First-principles data

At the r2SCAN level, imiterite (HgAg<sub>2</sub>S<sub>2</sub>) (P2<sub>1</sub>/c) shows an E<sub>compound</sub> − E<sub>competing</sub> phases of 12 meV/atom.